A neutral N interstitial in TiTaC2 (space group R-3m) (28-atom cell) was studied in DFT (PBEsol), where its density of states within about 0.4 eV of the Fermi level equals 0.267 states/eV per atom. Within DFT-LDA, a neutral vacant N site (site 2 of 5) in rhombohedral HfN5TiZr3 (space group R3m) (calculated in a cell of 40 atoms) is found to have a density of states within about 0.4 eV of the Fermi level of 0.341 states/eV per atom. B substituting for Si in trigonal CCdSiTe (space group P3m1) (1 out of 9) was studied in PBE+D3(BJ), where its density of states within about 0.4 eV of the Fermi level equals 0.210 states/eV per atom. Within PBE+D3(BJ), a neutral vacant O site (next to 3 W) in hexagonal NbO4W (space group P-6m2) (calculated in a cell of 24 atoms) (remark: doubtful) is found to have a density of states within about 0.4 eV of the Fermi level of 0.348 states/eV per atom. Fe substituting for Co (site 3 of 3) in tetragonal Co4MnNi3 (space group P-4m2) (6.25% Fe-doped) was studied in DFT (PBEsol), where its density of states within about 0.4 eV of the Fermi level equals 1.138 states/eV per atom, its spin polarisation near the Fermi level equals -26.47 %, its net spin moment of the cell equals 45.43 μB and its largest spin moment on one atom equals 2.997 μB. Within DFT (PBEsol), Pd2PtCo3O6 (space group C2/m) is found to have a density of states within about 0.4 eV of the Fermi level of 0.288 states/eV per atom. As substituting for C (next to 1 Si and 3 Ta) in trigonal C2SiTa (space group P3m1) (25% As-doped) was studied in SCAN (remark: doubtful), where its density of states within about 0.4 eV of the Fermi level equals 0.301 states/eV per atom. PtPdSi (space group I-4m2) was studied in DFT (r2SCAN), where its density of states within about 0.4 eV of the Fermi level equals 0.407 states/eV per atom. Within PBE+D3(BJ), a neutral vacant Se site (site 1 of 2) in monoclinic SeTe3W2 (space group Pm) (calculated in a cell of 24 atoms) is found to have a density of states within about 0.4 eV of the Fermi level of 0.368 states/eV per atom. Within DFT (PBEsol), N substituting for O in cubic O4Pd3Sr (space group Pm-3n) (1 out of 16) is found to have a density of states within about 0.4 eV of the Fermi level of 0.303 states/eV per atom. monoclinic C2Ge4PbSi4Sn (space group Cm) was studied in DFT (PBEsol), where its density of states within about 0.4 eV of the Fermi level equals 0.208 states/eV per atom. A neutral Ta vacancy in TaTi3N4 (space group P-3m1) (32-atom cell) was studied in WC, where its density of states within about 0.4 eV of the Fermi level equals 0.592 states/eV per atom. An ultrathin sheet of Al4NbTa3Te16 was studied in DFT (PBEsol), where its density of states within about 0.4 eV of the Fermi level equals 0.378 states/eV per atom and its energy of mixing from AlNbTe4 and AlTaTe4 as such sheets equals -0.257 meV/atom. Si substituting for Sb (5-fold site) in CuZr2Sb3 (space group P-4m2) (8.33% Si) was studied in DFT (PBEsol), where its density of states within about 0.4 eV of the Fermi level equals 0.575 states/eV per atom. Within DFT (PBEsol), Pb substituting for Sb (5-fold site) in tetragonal LaPd2Sb2 (space group P4/nmm) (25% Pb-doped) is found to have a density of states within about 0.4 eV of the Fermi level of 0.456 states/eV per atom. hexagonal CoMg2 (space group P6222) was studied in DFT (r2SCAN), where its density of states within about 0.4 eV of the Fermi level equals 0.382 states/eV per atom, its spin polarisation near the Fermi level equals -0.39 % and its largest spin moment on one atom equals 1.403 μB. orthorhombic As2BIn3Sb2 (space group Amm2) was studied in DFT (r2SCAN), where its density of states within about 0.4 eV of the Fermi level equals 0.100 states/eV per atom. rhombohedral AlSc (space group R-3m) was studied in PW91, where its density of states within about 0.4 eV of the Fermi level equals 0.489 states/eV per atom. Fe substituting for Ru in cubic Al2CoRu (space group Fm-3m) (1 out of 8) was studied in DFT (PBE) (remark: doubtful), where its density of states within about 0.4 eV of the Fermi level equals 0.523 states/eV per atom. Within DFT (r2SCAN), 6R-S2Ta is found to have a density of states within about 0.4 eV of the Fermi level of 0.497 states/eV per atom. hexagonal Cu3Sn (space group P63/mmc) was studied in DFT-LDA, where its density of states within about 0.4 eV of the Fermi level equals 0.261 states/eV per atom. trigonal AlCuNi (space group P3m1) was studied in DFT (PBEsol), where its density of states within about 0.4 eV of the Fermi level equals 0.598 states/eV per atom. Within DFT (PBEsol), the neutral N self-interstitial in orthorhombic AlGaNP (space group Pmm2) (calculated in a cell of 32 atoms) (remark: doubtful) is found to have a density of states within about 0.4 eV of the Fermi level of 0.102 states/eV per atom. A sheet of TaNbMo2S8 was studied in GFN1-xTB (tight binding), where its density of states within about 0.4 eV of the Fermi level equals 0.566 states/eV per atom.